First-principles data

## FeIr2 (C2/m), spins up-up-down
DFT (r2SCAN) results
highest spin moment of any atom: 3.139 μ_B

## Ni2CoSn (F-43m)
hybrid DFT (HSE06) results
highest spin moment of any atom: 1.948 μ_B

## Mn2GeCl6 (C2/m), spins parallel
hybrid DFT (HSE06) results
highest spin moment of any atom: 4.509 μ_B

## SrMnWO6 (P312)
DFT (r2SCAN) results
highest spin moment of any atom: 2.645 μ_B
local orbital moment on the most magnetic species: -0.019 μ_B

## NaGdSe2 (R-3m)
hybrid DFT (HSE06) results
highest spin moment of any atom: 6.872 μ_B

## Cd3FeGe2O8 (Pmc21)
PBE+U results
highest spin moment of any atom: 3.760 μ_B

## K2NiF4-type La2NiO4
r2SCAN0 results
highest spin moment of any atom: 1.704 μ_B
expt.: La2NiO4 (phase not stated): ordered moment = 1.68 μB (for Ni, neutron diffraction)

## Li2MnSiSe4 (I-42m), +2.25% biaxial strain in the (001) plane, other dimensions held
hybrid DFT (HSE06) results
highest spin moment of any atom: 4.534 μ_B
E_strained − E_unstrained: 6.806 meV per atom
avg. in-plane stress (+ = tension): 1.994 GPa

## RbH3Cu2S2O10 (C2/m)
B3PW91 results
remark: not the ground state
highest spin moment of any atom: 0.754 μ_B

## LaCmBr3Cl3 (P-6), -1.5% uniaxial strain along [11-20]
DFT (r2SCAN) results
highest spin moment of any atom: 6.538 μ_B

## Ti2NbVO8 (P2/m), +1% biaxial strain in the (001) plane
DFT (r2SCAN) results
highest spin moment of any atom: 1.729 μ_B
E_strained − E_unstrained: 1.123 meV per atom
avg. in-plane stress (+ = tension): 2.282 GPa

## CrAlF6 (P4/mmm), spins 120° spiral
DFT (r2SCAN) results
highest spin moment of any atom: 2.344 μ_B
total energy with respect to the solution started from parallel spins: -25.49 meV per Cr atom